DFT results

| Formula | Space group | Theory | Remark | Energy of mixing ΔE<sub>mix</sub> (reference states: In<sub>2</sub>PAs and Al<sub>2</sub>PAs, both in space group Cm) [meV atom⁻¹] |
|---|---|---|---|---|
| monoclinic AlIn<sub>5</sub>P<sub>3</sub>As<sub>3</sub> | Cm, No. 8 | B3LYP | doubtful: it includes the strain energy of another functional's geometry | 18.98 |
| triclinic AlIn<sub>3</sub>P<sub>2</sub>As<sub>2</sub> | P1, No. 1 | PET-OMAD-S+D3(BJ) (machine-learned potential) | - | 4.792 |